Task: estimate the a hydrogen-like model (on r2SCAN+rVV10's band mass) result for an interstitial H atom in Sb2SiTe4 [R-3m, rhombohedral] (remark: a hydrogen-like estimate).
Answer: min(ET − EV, EC − ET) for the deepest defect level 0.00 eV and EC − ED 0.00 eV